tetragonal rutile SnO₂, In_Sn center, in its lowest form at each charge / HSEsol (remark: not checked against measurements) / relaxation volume (charge 0): 5.3 Å³
amorphous InGaZnO₄ (a-InGaZnO₄), In atom (neighbours O at 2.11, 2.17, 2.20, 2.32 and 2.40 Å; H at 1.82 Å; nearest metal Ga at 3.04 Å; 1.82 Å from the defect) at an O vacancy holding one H (charge -1; as H on metal; the missing O was bonded to 2 In and 1 Ga; nearest metals In at 1.9 Å, In at 2.5 Å, Ga at 3.1 Å, Ga at 3.7 Å and Ga at 3.8 Å) / LAK ΔSCF on r2SCAN geometries (remark: not checked against measurements; a learned potential made the glass; it may ionize in a larger cell; metals trap two of the electrons, and in HSE06 such forms are almost never as stable as charge +1; without the cell's charged background, about 0.2 eV higher per unit of positive charge) / core-level In 3d binding-energy shift (relative to its element's mean in the defect-free film): -0.44 eV
pair of neutral Fe and Te atoms in vacuum, lowest electronic state found, relative to the separate atoms / scalar-relativistic LDA (remark: not checked against measurements) / interaction energy (0.3 Å apart): 8439.8 eV / interaction energy (0.35 Å apart): 5699.0 eV / interaction energy (0.4 Å apart): 3983.1 eV / interaction energy (0.45 Å apart): 2873.1 eV / interaction energy (0.5 Å apart): 2069.1 eV / interaction energy (0.6 Å apart): 1103.1 eV
ligand detachment step on Al₃Ti(110) with Al termination (Ti(CH₃C(CH₂)CH₃)Br₃* → TiBr₃* + CH₃C(CH₂)CH₃*) / harmonic transition-state theory on RPBE//rev-vdW-DF2 / log10 of the forward rate constant in s⁻¹ (200 °C): 9.2 / log10 of the forward rate constant in s⁻¹ (300 °C): 9.9 / log10 of the forward rate constant in s⁻¹ (400 °C): 10.4
the reaction CH3CCH* → CH3CC* + H* on Si-terminated Mo5Si3(110) / harmonic transition-state theory on RPBE//rev-vdW-DF2 / log10 of the forward rate constant in s⁻¹ (200 °C): -1.6 / log10 of the forward rate constant in s⁻¹ (300 °C): 1.1 / log10 of the forward rate constant in s⁻¹ (400 °C): 3.0 / log10 of the backward rate constant in s⁻¹ (300 °C, per site at unit coverages): 2.6 / log10 of the reaction probability per collision from the gas (300 °C): -1.6
rearranged form of amorphous SiO2 with OH, recoil ejection of OH from the surface, kick along the outward normal to the group OH as a whole, which has 1 O-Si bond to the surface and whose O lies 0.31 Å below the highest atom, 1.45 nm² cell at 0 K, one trajectory after a recoil of 7.304 eV / r2SCAN molecular dynamics (remark: a learned potential made the glass) / rise of the OH (at 6.19 fs): 0.53 Å / rise of the OH (at 13.68 fs): 1.05 Å / rise of the OH (at 22.63 fs): 1.51 Å / rise of the OH (at 36.13 fs): 2.01 Å / rise of the OH (at 54.13 fs): 2.52 Å
heavily As-doped 4H-SiC (P6_3mc) with 2.78% substitution on the Si sublattice (1.3×10²¹ cm⁻³), periodic array of neutral dopants, site beside 4 C (quasi-cubic), at the undoped r2SCAN lattice, site symmetry 3m, no spin-orbit coupling / HSE06 on r2SCAN geometries (remark: not checked against measurements) / calculated band gap of the undoped host: 3.137 eV
gas-phase ion-pair formation e⁻ + Al(OEt)3 → Al(OEt)2⁻ + OEt⁺ (rearranged) + e⁻ / ωB97M-V//ωB97X-D3(BJ) (remark: not checked against measurements) / thermochemical threshold energy at 0 K: 9.58 eV
electron-induced fragmentation of a free Pt(O₂CH) molecule into a singly charged platinum cation, neutral O₂CH and 2 outgoing electrons / PBE0-D3(BJ)//ωB97X-D3(BJ) (remark: not checked against measurements; includes a large, rough spin-orbit shift) / thermochemical threshold energy at 0 K: 11.90 eV
(B, Lu)-codoped w-AlN with B on 8.33% and Lu on 8.33% of cation sites, stress-free, one quasi-random Al40B4Lu4N48 cell, uniform polarization reversal through the layered hexagonal structure / HSE06 on r2SCAN+rVV10 geometries / calculated band gap (at the transition state): 3.9 eV
a-Si₃N₄ surface bearing 4.3 NH₂ groups and 4.3 NH groups per nm², reaction N-H* + Hf(OtBu)4 → N-Hf(OtBu)3* + tBuOH (Hf(OtBu)4 = tetrakis(tert-butoxo)hafnium) at a full inhibitor layer of acetic acid (bound by AcOH + NH2* → C2H3O2* + NH3; 4.3 per nm²), less one molecule per cell,, 1.16 nm² cell, gas at 10 Pa / transition-state theory on r2SCAN+rVV10 (remark: not checked against measurements; crowded by its periodic images; its edge-sharing tetrahedra may be unusually reactive; one patch of a glass that a learned potential made; the slab has a lower form; with estimated vibrations) / Arrhenius activation energy of the reaction from the adsorbed state (250 °C): 2.26 eV / log10 of the prefactor of the reaction from the adsorbed state in s⁻¹ (250 °C): 13.1 / log10 of the rate constant of the reaction from the adsorbed state in s⁻¹ (250 °C): -8.7
step in which adsorbed CHCHCHCC and adsorbed O react to give adsorbed CCHCHCC and adsorbed OH on Ru(10-11) / r2SCAN+rVV10//rev-vdW-DF2 (remark: not checked against measurements) / reaction energy (each species adsorbed separately): 0.31 eV
Ge(100)-(2×1) with two H per dimer, one on each dimer atom, reaction Ge2H6 → GeH3* + GeH3*, 1.28 nm² cell / HSE06-D3(BJ)//r2SCAN+rVV10 (remark: not checked against measurements) / reaction energy (from the separated reactants to the adsorbed products): -0.48 eV
bare Al(111) slab, N atom (in C6H18HfN3; bonded to 2 C and Hf, and to Al of the surface) of the adsorbed product of the step Hf(NMe2)4 → Hf(NMe2)3* + NMe2*, coverage 0.91 per nm² / r2SCAN ΔSCF on r2SCAN+rVV10 geometries (remark: not checked against measurements; the product may have lower forms) / core-level N 1s binding-energy shift (relative to N bonded to 2 C and Hf in gaseous Hf(NMe2)4, after adding the adsorbate-free surface's work function): 0.15 eV / initial-state part of the N 1s shift (relative to N bonded to 2 C and Hf in gaseous Hf(NMe2)4, after adding the adsorbate-free surface's work function): 2.12 eV / final-state (screening) part of the N 1s shift (relative to N bonded to 2 C and Hf in gaseous Hf(NMe2)4, after adding the adsorbate-free surface's work function): -1.97 eV
cubic SiC (space group F-43m), N_C at the (111) CTB, a rotation twin, charge +1 / DFT-r2SCAN / Bader charge of N (on the site nearest the fault plane): -2.38 e / distance from N to its nearest atom (on the site nearest the fault plane): 1.911 Å / Bader charge of N (far from the fault): -2.38 e / distance from N to its nearest atom (far from the fault): 1.911 Å
zinc-blende GaP (space group F-43m), Na on Ga's site, charge -2 / PBEsol (partly with r2SCAN force constants) + T-matrix (remark: not checked against measurements; the defect's scattering is probably a little low; a weak resonance can come from the cell's size) / resonant phonon-scattering frequency: 1.7 THz